Calculated properties

Q: What does DFT (r2SCAN) give for P at the (20-21)[1-210] symmetric tilt grain boundary in hcp Ru (one solute atom per 0.72 nm²) (remark: not checked against measurements; the host has moments that may be an artifact)?
A: The solute segregation energy at the as-cleaved fracture surface, no redistribution to more stable sites, relative to a substitutional site in bulk Ru (negative means attraction to the surface) is -2.56 eV.